low quartz (SiO$_2$), (0001) surface, 7.4 Å thin film by PW91 -> VBM depth below vacuum 8.23 eV [observed: SiO2 (amorphous): ionisation energy 9.4 eV]